{"compound": "alpha-As2Te3", "space_group": "C2/m", "system": "Cd on As's site, on the 4i site with 6 Te neighbours at a mean 2.87 Å", "method": "r2SCAN+rVV10", "Bader charge of the Cd atom (defect charge -1) [e]": 0.62}
{"compound": "rhombohedral barium metatitanate", "system": "cadmium at the barium position", "method": "r²SCAN", "Bader charge of the Cd atom (defect charge +2) [e]": 1.38, "Bader charge of the Cd atom (defect charge 0) [e]": 1.36}